Computed values

According to r2SCAN+rVV10, the triclinic In4Sn3O12 (001)/trigonal BaMg2Sb2 (0001) interface has an interface separation energy of 2.04 J/m^2, a shortest distance across the interface of 1.90 Å and an interfacial dipole energy of 1.52 eV.